| Compound | Symmetry | Case | Method | DOS within ~0.4 eV of EF [states/eV per atom] |
|---|---|---|---|---|
| Mo3SnS4Se4 | P3m1 | As substituting for S (site 2 of 4), 1 in 12 | HSE06 | 0.139 |
| hexagonal IrAl₃ | P6₃/mmc | Pd at the Ir position (Pd(Ir)), 25% Pd doping | rSCAN | 0.227 |